DFT results

According to WC, Ti2Ni-type Hf2Rh has a near-Fermi-level density of states (DOS, window half-width ≈ 0.4 eV) of 0.910 states/eV per atom.

At the DFT-PBEsol level, a substitutional Cl impurity at the N site (ClN) in wurtzite BN (1 of 36 replaced) (remark: doubtful) shows a net spin magnetisation per cell of 0.121 μB and a largest single-site spin moment (m_max) of 0.012 μB.

At the DFT-r2SCAN level, a substitutional Au impurity at the Pd site (AuPd) in cubic TiPdNi4 (F-43m) (1 of 4 replaced) shows a lattice parameter a of 6.605 angstrom, an average distance from the impurity site to the 16 nearest atoms of 2.784 angstrom and a per-atom volume change ΔV/V0 of 0.604 %.

According to PET-OMat-S (machine-learned potential), hexagonal Rh2Al5 (P63/mmc) has an E_form of -0.7 eV atom⁻¹.

According to DFT-PBEsol, rhombohedral Zr2Ti2Cr3N7 (R3m) has a near-Fermi-level density of states (DOS, window half-width ≈ 0.4 eV) of 0.428 states/eV per atom, a degree of spin polarisation around EF of 11.78 % and a largest single-site spin moment (m_max) of 2.150 μB.

At the DFT-HSE06 level, a (10-10)-oriented surface of trigonal Mn3Rh2Pt (P-3m1) (3.7 Å thick film) shows a near-Fermi-level density of states (DOS, window half-width ≈ 0.2 eV) of 0.369 states/eV per atom, a degree of spin polarisation around EF of -44.65 % and a largest single-site spin moment (m_max) of 4.420 μB.

According to mBEEF, a (11-20)-oriented surface of hexagonal NbCu2 (P6/mmm) (4.2 Å thick film) has a WF of 4.6 eV.

According to optB88-vdW, a substitutional Ta impurity at the Ti site (TaTi) in monoclinic TiPt7 (C2/m) (1 of 4 replaced) (remark: doubtful: it includes the strain energy of another functional's geometry) has a substitutional energy of 0.5 eV.

According to DFT-HSE06, a substitutional Mn impurity at the Mo site (MnMo) in β-MoB2 (R-3m) (1 of 8 replaced) (remark: doubtful: a missing or small moment may come from starting with too little spin, or none) has a substitutional energy of 2.8 eV.

According to DFT-PBEsol, a neutral Si vacancy (VSi) in orthorhombic TaWSi (Pnma) (24-atom supercell) has a near-Fermi-level density of states (DOS, window half-width ≈ 0.4 eV) of 0.560 states/eV per atom.

According to OFR2, Sc3PdAl3Si2 (P-62m) (remark: doubtful: it includes the strain energy of another functional's geometry) has an E_form of -0.8 eV atom⁻¹.

At the HISS level, orthorhombic BaSr2MoN4 (Pmn21) shows a calculated largest gap near EF of 3.610 eV and a calculated gap between the highest occupied and lowest unoccupied levels of 3.610 eV.

At the HISS level, hexagonal Hf3Zr3GaSb2 (P-62m) shows a calculated bandgap of 0.0 eV.

According to DFT-HSE06, a substitutional As impurity at the N site (AsN) in monoclinic Zr6N (C2/m) (1 of 4 replaced) has a substitutional energy of 3.1 eV.

According to DFT-PBEsol, a (010)-oriented surface of orthorhombic GeO2 (Pna21) (10.8 Å thick film) has an IP of 7.9 eV.

According to BEEF-vdW, a substitutional Si impurity at the P site (SiP) in CdGeP2 chalcopyrite (1 of 16 replaced) (remark: doubtful: it includes the strain energy of another functional's geometry) has a substitutional energy of 1.4 eV.